Simulation summary

Crystal & Space group & Theory & Remark & Energy of mixing from MoCo3 and MoPt3 in the P63/mmc structure [meV/atom] \\
\hline
Pt2CoMo & Cmcm & r2SCAN-L & doubtful: it includes the strain energy of another functional's geometry & -0.855 \\